SnSTe (space group P2/m) | LAK | DOS within ~0.2 eV of EF 0.120 states/eV per atom
Mn2Pt3Ni5 (space group #123) | PBEsol | net magnetization 1.0 μ_B/atom
Fe3AlGe2 (space group P6/mmm) | rMS-RPBEl | DOS within ~0.2 eV of EF 0.432 states/eV per atom | spin polarization near the Fermi level -51.11 % | maximum local spin moment 1.649 Bohr magnetons
Sb2Te2Se (space group #71) | WC | optical reflectance for 589 nm light 68.13 % | extinction coefficient κ (λ = 589 nm) 4.920 | index of refraction at 193 nm 1.566 | extinction coefficient κ (λ = 193 nm) 1.334